* AuBa$_{2}$P in Fm-3m, cubic: vdW-DF2 E$_{form}$ -1.14 eV per atom